Simulation summary

Within r2SCAN meta-GGA, Sc on Ga's site next to interstitial N in wurtzite GaN (P63mc) (charge +1, Cs symmetry, atom: the defect's N, with 1 N, 1 Ga and 1 Sc as neighbours) is found to have a largest eigenvalue of the on-site force-constant matrix (all other atoms held fixed) of 67.5 eV/Å², an intermediate principal value of the onsite force-constant tensor Φ_ii (all other atoms clamped) of 16.6 eV/Å² and an on-site force constant along the softest direction (all other atoms fixed) of 2.15 eV/Å².
N on O's site next to P on Si's site in HfSiO4 (I41/amd) (charge +1, Cs symmetry, atom: the defect's N, with 1 P, 2 Hf and 4 O as neighbours) was studied in r2SCAN meta-GGA, where its largest eigenvalue of the on-site force-constant matrix (all other atoms held fixed) equals 43.7 eV/Å², its intermediate principal value of the onsite force-constant tensor Φ_ii (all other atoms clamped) equals 11.7 eV/Å² and its on-site force constant along the softest direction (all other atoms fixed) equals 7.17 eV/Å².
Mg on Si's site next to interstitial C in 4H-SiC (P63mc) (4H polytype, charge -1, Cs symmetry, atom: the defect's C, with 1 C, 2 Si and 1 Mg as neighbours) was studied in r2SCAN meta-GGA, where its largest eigenvalue of the on-site force-constant matrix (all other atoms held fixed) equals 83.1 eV/Å², its intermediate principal value of the onsite force-constant tensor Φ_ii (all other atoms clamped) equals 13.0 eV/Å² and its on-site force constant along the softest direction (all other atoms fixed) equals 9.68 eV/Å².
Within r2SCAN meta-GGA, the La_{Hf}–C_{O} center in m-HfO2 (charge -1, at a 4-fold site of O, C1 symmetry, atom: the defect's C, with 1 O, 3 Hf and 1 La as neighbours) is found to have a largest eigenvalue of the on-site force-constant matrix (all other atoms held fixed) of 31.7 eV/Å², an intermediate principal value of the onsite force-constant tensor Φ_ii (all other atoms clamped) of 16.1 eV/Å² and an on-site force constant along the softest direction (all other atoms fixed) of 12.3 eV/Å².
The Si_{Al}–Hf_{Al} center in θ-Al2O3 (charge -2, Cs symmetry, atom: the defect's Si, with 4 O as neighbours) was studied in r2SCAN meta-GGA, where its largest eigenvalue of the on-site force-constant matrix (all other atoms held fixed) equals 28.4 eV/Å², its intermediate principal value of the onsite force-constant tensor Φ_ii (all other atoms clamped) equals 24.0 eV/Å² and its on-site force constant along the softest direction (all other atoms fixed) equals 22.9 eV/Å².
The H_{i}–N_{O} center in cuprite Cu2O (charge 0, Cs symmetry, atom: the defect's N, with 1 H and 4 Cu as neighbours) was studied in r2SCAN meta-GGA (remark: the structure may be metastable in r2SCAN), where its largest eigenvalue of the on-site force-constant matrix (all other atoms held fixed) equals 40.0 eV/Å², its intermediate principal value of the onsite force-constant tensor Φ_ii (all other atoms clamped) equals 21.3 eV/Å² and its on-site force constant along the softest direction (all other atoms fixed) equals 12.9 eV/Å².
Within r2SCAN meta-GGA, the H_{i}–Zr_{Y} center in cubic Y2O3 (Ia-3) (charge -1, C1 symmetry, atom: the defect's H, with 4 Y and 6 O as neighbours) is found to have a largest eigenvalue of the on-site force-constant matrix (all other atoms held fixed) of 5.11 eV/Å², an intermediate principal value of the onsite force-constant tensor Φ_ii (all other atoms clamped) of 4.51 eV/Å², an on-site force constant along the softest direction (all other atoms fixed) of 3.21 eV/Å² and a ΔZPE (H − D, harmonic approximation) of 58 meV.
The V_{W}–C_{S} center in 2H-WS2 (P6_3/mmc) (2H polytype, at the measured lattice, charge -2, C1 symmetry, atom: the defect's C, with 2 S and 2 W as neighbours) was studied in r2SCAN meta-GGA, where its largest eigenvalue of the on-site force-constant matrix (all other atoms held fixed) equals 24.7 eV/Å², its intermediate principal value of the onsite force-constant tensor Φ_ii (all other atoms clamped) equals 20.6 eV/Å² and its on-site force constant along the softest direction (all other atoms fixed) equals 11.5 eV/Å².
Within r2SCAN meta-GGA, As on Ge's site next to interstitial H in rutile GeO2 (P42/mnm) (charge 0, C1 symmetry, atom: the defect's H, with 1 O as neighbours) is found to have a largest eigenvalue of the on-site force-constant matrix (all other atoms held fixed) of 40.7 eV/Å², an intermediate principal value of the onsite force-constant tensor Φ_ii (all other atoms clamped) of 6.17 eV/Å², an on-site force constant along the softest direction (all other atoms fixed) of 1.84 eV/Å² and a ΔZPE (H − D, harmonic approximation) of 94 meV.
Within r2SCAN meta-GGA, the Si_{Ga}–O_{P} center in zinc blende GaP (charge 0, Cs symmetry, atom: the defect's Si, with 1 O and 3 P as neighbours) is found to have a largest eigenvalue of the on-site force-constant matrix (all other atoms held fixed) of 33.6 eV/Å², an intermediate principal value of the onsite force-constant tensor Φ_ii (all other atoms clamped) of 16.6 eV/Å² and an on-site force constant along the softest direction (all other atoms fixed) of 12.1 eV/Å².
Within r2SCAN meta-GGA, Bi on Ge's site next to S on Ge's site in diamond-cubic Ge (Fd-3m) (at the measured lattice, charge +1, C3v symmetry, atom: the defect's S, with 3 Ge as neighbours) is found to have a largest eigenvalue of the on-site force-constant matrix (all other atoms held fixed) of 8.01 eV/Å², an intermediate principal value of the onsite force-constant tensor Φ_ii (all other atoms clamped) of 7.96 eV/Å² and an on-site force constant along the softest direction (all other atoms fixed) of 3.53 eV/Å².
Within r2SCAN meta-GGA, the Li_{i}–N_{O} center in wurtzite ZnO (P6_3mc) (charge 0, Cs symmetry, atom: the defect's Li, with 2 O, 1 N and 6 Zn as neighbours) is found to have a largest eigenvalue of the on-site force-constant matrix (all other atoms held fixed) of 8.01 eV/Å², an intermediate principal value of the onsite force-constant tensor Φ_ii (all other atoms clamped) of 6.92 eV/Å² and an on-site force constant along the softest direction (all other atoms fixed) of 4.28 eV/Å².
The F_{O}–C_{O} center in bixbyite In2O3 (charge +1, C1 symmetry, atom: the defect's F, with 4 In as neighbours) was studied in r2SCAN meta-GGA, where its largest eigenvalue of the on-site force-constant matrix (all other atoms held fixed) equals 11.1 eV/Å², its intermediate principal value of the onsite force-constant tensor Φ_ii (all other atoms clamped) equals 3.58 eV/Å² and its on-site force constant along the softest direction (all other atoms fixed) equals 2.99 eV/Å².
The V_{N}–C_{N} center in wurtzite AlN (charge 0, Cs symmetry, atom: the defect's C, with 4 Al as neighbours) was studied in r2SCAN meta-GGA, where its largest eigenvalue of the on-site force-constant matrix (all other atoms held fixed) equals 28.9 eV/Å², its intermediate principal value of the onsite force-constant tensor Φ_ii (all other atoms clamped) equals 26.6 eV/Å² and its on-site force constant along the softest direction (all other atoms fixed) equals 19.2 eV/Å².